DFT results

At the r2SCAN+rVV10 level, tetragonal Ba4SbPO (I4mm) shows a formation enthalpy of -1.77 eV atom⁻¹.
At the r2SCAN+U level, Pb2Mn2Si2O9 (Pca21) shows a formation enthalpy of -2.33 eV atom⁻¹.
According to r²SCAN, monoclinic Cs5SnP3 (C2/m) has a formation enthalpy of -0.39 eV atom⁻¹.
According to r²SCAN, tetragonal Mg2Hg (I4/mmm) has a formation enthalpy of -0.16 eV atom⁻¹. Measurements on Mg2Hg (phase not stated) find a formation enthalpy of -79.9 kJ/mol (298 K, Knudsen effusion mass spectrometry).